With HSE, we obtain for a neutral Te self-interstitial in Zn₂HgPbTe₄ in Pmm2, No. 25 (cell size N_atoms = 32) a theoretical widest gap near the Fermi level of 1.511 eV and a theoretical gap between filled and empty levels of 1.511 eV.
Calculations on B at the Ge position in ordered Ge₀.₅Si₀.₅O₂ in Cm, No. 8 (16.7% B doping) with HSE06@PBE yield a theoretical widest gap near the Fermi level of 4.576 eV, a theoretical gap between filled and empty levels of 1.791 eV, a net spin moment of the cell of 1 μB and a largest spin moment on one atom of 0.250 μB.
With B3PW91, we obtain for layered lithium niobite a theoretical widest gap near the Fermi level of 2.791 eV and a theoretical gap between filled and empty levels of 2.791 eV.
In the lab, Mg0.5Zn0.5O (alloy) shows a band gap of 4.5 eV (film, metastable solid solution). With HSE, we obtain for ordered Mg₀.₅Zn₀.₅O in Cmmm, No. 65 a theoretical widest gap near the Fermi level of 3.661 eV and a theoretical gap between filled and empty levels of 3.661 eV.
Calculations on Ag at the Mg position (site 3 of 3) in ZnMg₆O₇ in I4/mmm, No. 139 (8.33% Ag doping) with HSE yield a theoretical widest gap near the Fermi level of 0.287 eV and a theoretical gap between filled and empty levels of 0.000 eV.
Calculations on PbBAsO5 in P31 with HSE yield a theoretical widest gap near the Fermi level of 5.204 eV and a theoretical gap between filled and empty levels of 5.204 eV.
As measured, BaSi2 (Pnma) has a band gap of 1.3 eV (orthorhombic, BaSi2 type, 300 K, indirect; one of two listed values). With HSE, we obtain for orthorhombic barium silicide a theoretical widest gap near the Fermi level of 1.258 eV and a theoretical gap between filled and empty levels of 1.258 eV.
Calculations on TlCuHfSe3 in Cmcm with HSE yield a theoretical widest gap near the Fermi level of 1.253 eV and a theoretical gap between filled and empty levels of 1.253 eV.